Computed values

crystal  symmetry  theory  nearest neighbours (H–O) [Å]  nearest neighbours (C–H) [Å]  nearest neighbours (C–O) [Å]  nearest neighbours (C–N) [Å]  nearest neighbours (N–N) [Å]  nearest neighbours (C–C) [Å]
C13H17ClN4O4  P21  r2SCAN+rVV10  0.97  1.08  1.22  1.33  1.36  1.37